Calculated properties

Pt9AgGa2 (P4/mmm); DFT (r2SCAN); E_form: -0.28 eV per atom